{"compound": "HRhS₂", "space_group": "Pmn2₁", "system": "nanosheet, 2 layers", "method": "rVV10", "reciprocal of the direction-averaged inverse hole effective mass [m_0]": 1.280}
{"compound": "ZnCd₅S₅Se", "space_group": "P2", "method": "r²SCAN+D3(BJ)-ATM", "reciprocal of the direction-averaged inverse hole effective mass [m_0]": 0.370, "formation energy referenced to the C222 phases of Zn₆S₅Se and Cd₆S₅Se [meV/atom]": 5.068}
{"compound": "HfSnPtS₆", "space_group": "P312", "method": "r²SCAN+rVV10", "remark": "doubtful", "reciprocal of the direction-averaged inverse hole effective mass [m_0]": 1.108}
{"compound": "Cu₄Al₄S₄TeSe₃", "space_group": "Pm", "method": "r²SCAN", "reciprocal of the direction-averaged inverse hole effective mass [m_0]": 0.420, "formation energy referenced to the Ama2 phases of CuAlSTe and CuAlSSe [meV/atom]": 12.48}